Simulation summary

With DFT-r2SCAN, we obtain for Ba$_{5}$Ga$_{5}$As in No. 187 an enthalpy of formation of -0.7 eV per atom.
Calculations on stannite-type Cu$_{2}$FeGeS$_{4}$ with DFT-r2SCAN yield an average spin moment per Fe atom including induced moments of 4 Bohr magnetons.
With r²SCAN+rVV10, we obtain for Rb$_{3}$Sr$_{2}$NpS$_{6}$ in No. 12 a magnitude of the Np spin magnetic moment with spin-orbit coupling of 2.20 Bohr magnetons.
With r²SCAN+U, we obtain for MgSc$_{2}$MoO$_{6}$ in No. 1 an enthalpy of formation of -3.1 eV per atom.